Within hybrid DFT (HSE06), Sc5NO5 [C2/m] (remark: doubtful: it includes the strain energy of another functional's geometry) is found to have a formation energy of -3.16 eV/atom.

Sc3Co2Si4 [C2/m] was studied in DFT (r2SCAN), where its formation energy equals -0.78 eV/atom.

Within DFT-PBEsol, SrY<sub>4</sub>Pt<sub>4</sub> [#12] is found to have a formation energy of -1.00 eV/atom.

Within AM05, Sc<sub>3</sub>In<sub>3</sub>TiSe<sub>8</sub> [#166] (remark: doubtful: it includes the strain energy of another functional's geometry) is found to have a formation energy of -1.22 eV/atom.

Within r2SCAN+rVV10, Li2GeF6 [P42/mnm] is found to have a formation energy of -3.01 eV/atom.

A 2D form of AlB<sub>3</sub>N<sub>2</sub>P<sub>2</sub> [#8] (1 layer) was studied in rev-vdW-DF2, where its formation energy equals -0.32 eV/atom.

MgZnCdSe<sub>2</sub>Te [#36] was studied in MACE-MPA-0 (machine-learned potential), where its formation energy equals -0.80 eV/atom.

Within optB88-vdW, Ti<sub>4</sub>TaRu [#12] (remark: doubtful: it includes the strain energy of another functional's geometry) is found to have a formation energy of -0.27 eV/atom.

Within hybrid DFT (HSE06), MgPb2S2Se [P3m1] is found to have a formation energy of -0.83 eV/atom.

Within DFT-PBEsol, Cr2CuN [Pmmn] is found to have a formation energy of -0.22 eV/atom.

TaIrCo [#194] was studied in GAM, where its formation energy equals -0.33 eV/atom.

Zr2InN [Cmcm] was studied in DFT-PBEsol, where its formation energy equals -1.15 eV/atom.

Within DFT (LDA), MnFe<sub>4</sub>Co<sub>2</sub> [#42] (remark: doubtful: it includes the strain energy of another functional's geometry) is found to have a formation energy of 0.11 eV/atom.

Within PET-OMAD-S (machine-learned potential), Cu<sub>6</sub>BiSbSe<sub>8</sub> [#38] is found to have a formation energy of -0.11 eV/atom.

Sc<sub>5</sub>Cu<sub>4</sub>Al [#123] was studied in DFT-PBEsol, where its formation energy equals -0.31 eV/atom.

Within hybrid DFT (HSE06), Ni<sub>5</sub>Al [#59] (remark: doubtful: it includes the strain energy of another functional's geometry) is found to have a formation energy of -0.28 eV/atom.

Within DFT-PBEsol, NbWPd<sub>2</sub>Si<sub>2</sub> [#11] is found to have a formation energy of -0.53 eV/atom.

RuPt<sub>4</sub>Pd<sub>3</sub> [#139] was studied in hybrid DFT (HSE06) (remark: doubtful: it includes the strain energy of another functional's geometry), where its formation energy equals 0.01 eV/atom.

Within DFT (LDA), Cd<sub>5</sub>Zn<sub>3</sub>S<sub>3</sub>Se<sub>5</sub> [#156] (remark: doubtful: it includes the strain energy of another functional's geometry) is found to have a formation energy of -0.59 eV/atom.

Y<sub>3</sub>Sc<sub>3</sub>RhSi<sub>2</sub> [#189] was studied in PET-OMAD-S (machine-learned potential), where its formation energy equals -0.71 eV/atom.

Within hybrid DFT (HSE06), Co<sub>2</sub>AlSi<sub>2</sub> [#164] (remark: doubtful: it includes the strain energy of another functional's geometry) is found to have a formation energy of -0.36 eV/atom.

CsMoTeO6 [P312] was studied in hybrid DFT (HSE06) (remark: doubtful: it includes the strain energy of another functional's geometry), where its formation energy equals -1.50 eV/atom.

Within SCAN+rVV10, MgPt5Zn4 [P4/mmm] (remark: doubtful: it includes the strain energy of another functional's geometry) is found to have a formation energy of -0.71 eV/atom.

Within DFT (LDA), Cu<sub>2</sub>HgSiSe<sub>2</sub>Te<sub>2</sub> [#42] (remark: doubtful: it includes the strain energy of another functional's geometry) is found to have a formation energy of -0.08 eV/atom.

Within DFT-PBEsol, Rh2In9 [P21/c] is found to have a formation energy of -0.24 eV/atom.

La2ZnAg7 [Amm2] was studied in DFT (r2SCAN), where its formation energy equals -0.17 eV/atom.

Mg4IrPdIn2 [P-6m2] was studied in DFT (LDA) (remark: doubtful: it includes the strain energy of another functional's geometry), where its formation energy equals -0.37 eV/atom.

Ag<sub>2</sub>Ga<sub>4</sub>As<sub>2</sub>Se<sub>3</sub>S [#5] was studied in DFT-PBEsol, where its formation energy equals -0.37 eV/atom.

TiRh [#63] was studied in hybrid DFT (HSE06) (remark: doubtful: it includes the strain energy of another functional's geometry), where its formation energy equals -0.97 eV/atom. Experiment gives TiRh (phase not stated) a formation enthalpy of -143 kJ/mol (calorimetry at 1400 K, high-temperature mixing calorimetry).

Within r2SCAN+rVV10, Ni<sub>3</sub>AgSn<sub>2</sub>Bi [#8] (remark: doubtful: it includes the strain energy of another functional's geometry) is found to have a formation energy of 0.01 eV/atom.

Within SOGGA11, CdHg2Se3 [Cc] is found to have a formation energy of -0.38 eV/atom.

Within DFT-PBEsol, Gd<sub>3</sub>CuO<sub>6</sub> [#2] is found to have a formation energy of -2.81 eV/atom.